First-principles data

alpha-quartz silicon(IV) oxide in P3₂21, trigonal, C incorporated on the Si sublattice, charge 0, C2 symmetry, local vibrational mode: the 6th highest of 6, in a phonon gap by r2SCAN meta-GGA (remark: may lie within the host's longitudinal optical band) => KE(O)/KE(mode) for O at 1.38 Å from defect C (lower ratio of 2 such atoms) 0.08, normalised kinetic energy distribution (KED) weight of the Si atom contributing 3rd most to the mode out of 4 nearby 0.05, fractional contribution of a nearby silicon atom to the kinetic energy of the mode (4th highest of 4 such contributions) 0.05
bixbyite diindium trioxide in Ia3̄, cubic, Ge-N pair (Ge_In–N_O), charge +3, spin 1/2, on the In site with 6 O at a mean 2.19 Å, about C1 symmetry, nucleus: Ge with 4 O at 1.84 to 1.93 Å and 1 N at 1.87 Å, part of the defect, 1.87 Å from the atom with the most spin by r2SCAN on HSE06 geometries (remark: the isotropic part lacks core polarization) => a_iso(⁷³Ge) 21.0 MHz, anisotropic ⁷³Ge hyperfine coupling constant b (A∥ = a + 2b) 0.57 MHz
gaseous MoO2ClI, name: chloroiododioxomolybdenum by PBE0-D3(BJ)//ωB97X-D3(BJ) (remark: not checked against measurements; probably a little low, as the bonds to iodine come out too short) => vertical electron affinity 2.15 eV, VDE (anion) 3.10 eV
amorphous 5:1:6 indium-gallium-zinc oxide, In atom (bonded to 6 O; 2.70 Å from the defect) at interstitial H (charge -1; as a hydroxyl; nearest metals In at 2.6 Å, In at 2.7 Å, In at 2.7 Å, Zn at 2.8 Å and Ga at 2.9 Å) by HSE06 on r2SCAN geometries (remark: such values missed their lab check, which had only other elements; a learned potential made the glass; metals trap two of the electrons, and in HSE06 such forms are almost never as stable as charge +1; includes a lasting rearrangement of the glass) => nuclear quadrupole interaction constant C_Q(¹¹⁵In) 165 MHz
intermediate in the aqueous cleavage of the Si-N bond of Si(NH2)3-N(SiH3)2 (a cluster model of silicon nitride) by water (helped by F⁻), 3 further explicit waters, etchant at 1 mol/L, associative path; at this point: adduct by B3LYP-D4/C-PCM => silicon–nitrogen separation along the bond to the leaving group 1.827 Å, Si–O distance to the incoming group 1.682 Å, angle between the newly formed bond and the leaving-group bond 93 deg
columbium (Nb) in Im3̄m, cubic, free-standing 0.48 nm thick (111) film, 5 atomic layers, 300 K, current along [10-1] by RPBE on rescaled r2SCAN geometries (remark: not checked against measurements) => ballistic-limit G/W 3.95 G₀/nm, G_ballistic/A 0.635 ×10¹⁵ S/m², per-area ballistic conductance ratio (G/A)/(G/A)_bulk 0.346, ratio of electrical conductivity to that of the bulk for a common constant relaxation time 0.199
180° DW on (101̄0) in wurtzite-type Al₀.₄₁₇Ga₀.₅₈₃N, the zigzag inversion boundary IDB*, one random arrangement of 216 sites by r2SCAN+rVV10 => d_mean(Al) inside a domain 1.892 Å, d_mean(Ga) inside a domain 1.943 Å, average length of the bonds formed by Al at the domain boundary 1.887 Å, average length of the bonds formed by Ga at the domain boundary 1.937 Å
IGZO (ZnInGaO₄) in R3m, rhombohedral, Au incorporated on the In sublattice, ordered model, charge +2 by r2SCAN meta-GGA => minimum principal value of the onsite force-constant tensor Φ_ii of the gold atom 35.5 eV/Å², Au self-force constant in the principal direction of intermediate stiffness 45.2 eV/Å², largest eigenvalue of the on-site force-constant matrix of Au 45.2 eV/Å²
organosilica glass (SiCOH) with Si:CH3 = 3:1 (model composition Si₃₀C₁₀O₅₅H₃₀), reaction Si-O + H2O → Si-OH + H-O of one molecule with one Si-O bond, at one 1.63 Å bond picked for a low product, with the attacked Si bonded to 3 O and 1 C, and the leaving O to 2 Si at an angle of 151° to the bond by r2SCAN on r2SCAN+rVV10 geometries (remark: barely checked against measurements; the glass is a bond-switching model; probably about 0.2 eV too low, to judge by coupled cluster on molecules) => reaction barrier measured from the free molecule and the empty glass 1.14 eV, barrier to reaction from the molecule's energetically most favourable state beside the bond 0.96 eV
the reaction MoF5* + Si* → MoF4* + SiF* on Si-terminated tetragonal MoSi2(112) by harmonic transition-state theory on rev-vdW-DF2 (remark: this method missed its lab check on barriers; the surface itself rearranges; further bonds break past the saddle) => log10(k_rev/s⁻¹) at 300 °C, per site at unit coverages 5.2
gas-phase reaction e + CH₃Cl → CH₂Cl + H⁺ + 2e by PBE0-D3(BJ)//ωB97X-D3(BJ) => E_th (thermochemical, 0 K) 17.68 eV
substitutional titanium on the hafnium site in a monoclinic HfO₂(010) capacitor with two Mo(110) electrodes and 5.6 extra oxygen atoms per square nanometer, 3.2 Å from the electrode's outer plane at interface 1, in the monoclinic HfO2, at a site bonded to 7 O, 9.4×10¹³ per cm² by DFT (PBEsol) (remark: one site in one model) => defect-induced gain in Bader electrons of the electrode -0.06, atoms-in-molecules (AIM) net charge on the titanium atom 2.19 e
amorphous 1:1:2 indium-gallium-zinc oxide, Zn atom (bonded to 4 O and 1 H; to 4 O without the defect; 1.68 Å from the defect) at interstitial H (charge -1; as H on metal; nearest metals Zn at 1.7 Å, Zn at 1.7 Å, Ga at 2.5 Å, Zn at 3.0 Å and Ga at 3.2 Å) by HSE06 on r2SCAN geometries (remark: such values missed their lab check; a learned potential made the glass; usually not the lowest form at this charge) => ⁶⁷Zn NMR quadrupolar coupling parameter C_Q 23.7 MHz
gallium monoarsenide (GaAs) in F4̄3m, cubic, Fe on Ga's site at the As core of the 90° Shockley partial, Burgers vector 1/6⟨112⟩, line along ⟨110⟩, glide plane (111), core structure: glide set, with the double-period reconstruction, one defect per 16.0 Å of line by HSE06 on r2SCAN geometries (remark: the same calculation in r2SCAN missed its lab check in Si; includes the potential of a charged line, which depends on the cell) => defect–dislocation interaction energy, attraction counted as positive, Fermi energy 0.25 eV above the valence band edge 0.65 eV, defect–dislocation interaction energy, attraction counted as positive, Fermi energy 1.11 eV above the valence band edge 0.76 eV
otherwise H-terminated Ge(110), reaction AsCl3(g) → AsCl2* + Cl* (dissociative adsorption) at two bonded surface atoms (bare Ge and bare Ge), 1.36 nm² cell by r2SCAN+rVV10 => zero-point vibrational energy (ZPVE) correction to the barrier height, measured from the adsorbed state -0.01 eV, ZPE(TS) − ZPE(separated reactants) 0.01 eV, zero-point energy correction to the adsorption energy before reaction 0.01 eV, ZPE correction to the reaction energy, separated reactants → product 0.03 eV
indium monoarsenide (InAs) in F4̄3m, cubic, As on In's site at the antiphase boundary on (110), after sliding sideways from the ideal structure, charge 0 by r2SCAN meta-GGA (remark: not checked against measurements) => segregation energy at the site closest to the fault plane (negative = bound) -0.438 eV
CHNH₂(ads) → CNH₂(ads) + H(ads) on Si-terminated RhSi(011) (MnP type, axes b < a < c) by rev-vdW-DF2 => d_TS(C-H), breaking bond 1.75 Å, magnitude of the imaginary frequency at the transition state in the rigid-slab approximation 617 cm^-1, q_ads(TS), net Bader charge -0.60 e, zero-point energy contribution to the forward activation barrier -0.18 eV
the aqueous reaction HCl + Y(OH)2(OSi(OH)3)(H2O) → Si(OH)4 + YCl(OH)2(H2O), undissociated molecules at 1 mol/L in pure water, no explicit solvent by LC-ωPBE-D3(BJ)/SMD//B3LYP-D4 (remark: checked against only a few measurements) => G(products) − G(reactants) at 25 °C -57.7 kJ mol⁻¹
Ga in Cmcm, r2SCAN structure, axes a < c < b by r2SCAN meta-GGA (remark: the lattice has imaginary phonons at 295 K in one or more functionals) => ρ₀λ product along a (constant mean free path approximation) 8.35 ×10⁻¹⁶ Ω m², ρ₀λ product along b (constant mean free path approximation) 8.19 ×10⁻¹⁶ Ω m², product of bulk resistivity and electron mean free path for current along c, with constant mean free path 5.65 ×10⁻¹⁶ Ω m², resistivity scaling figure of merit ρλ (constant-λ approximation, from orientation-averaged σ) 7.16 ×10⁻¹⁶ Ω m²
GaEt3 adsorbed on Ru(0001), with a quarter layer of O in hcp hollows (2×2), coverage 0.99 per nm², intact by r2SCAN+rVV10 (remark: at best metastable, as a reacted form is lower in r2SCAN+rVV10) => Bader charge on the adsorbate (net, positive for electron loss) 0.12 e, ΔWF on adsorption -0.76 eV
reaction EtCpH* → (EtCp)* + H* on Ni-terminated δ-Ni2Si(100) (axes b < a < c), EtCpH: 1-ethylcyclopentadiene by optB88-vdW//rev-vdW-DF2 (remark: not checked against measurements) => reaction energy E_rxn, non-interacting separate adsorbates 0.29 eV
clean cobalt (0001) surface, reaction Ru(tmm)(CO)3 → C7H5O3Ru* + H* (by C-H scission; Ru(tmm)(CO)3 = tricarbonyl(trimethylenemethane)ruthenium), 0.84 nm² cell, gas at 10 Pa by transition-state theory on rev-vdW-DF2//r2SCAN+rVV10 (remark: this method missed its lab check on sticking probabilities; the adsorbed molecule has a nearly broken bond; with estimated vibrations) => k_B T² d ln k/dT for the reaction from the adsorbed state at 250 °C 0.37 eV, log10 k_fwd (k_fwd in s⁻¹, adsorbed reactant) at 250 °C 9.7
Al/Sc-terminated Al₃Sc(111) with one Sc atom 2.6 Å below the surface replaced by Pd by BEEF-vdW on rescaled rev-vdW-DF2 geometries (remark: the same calculation in rev-vdW-DF2 missed its lab check on pure metals) => formation energy of substitutional Pd on the Sc site (referenced to the elemental solids) 0.67 eV, E_seg (vs. equivalent site 4.9 Å deep, negative when this site is preferred) -0.57 eV
polar Pca2₁ HfO₂ containing Be on 9.38% of cation sites together with compensating O-site vacancies on 4.69% of O sites, stress-free, one quasi-random Hf29Be3O61 cell by DFT-LDA (remark: not checked against measurements; the polar phase is strongly distorted; a more distorted form of the stress-free polar phase is lower) => computed VBM–CBM gap (counting any defect levels) 4.05 eV